At the HISS level, Zn₂HgBa (R3m) (on the lattice of BaMgZn2) shows a calculated electronic band gap of 0.00 eV.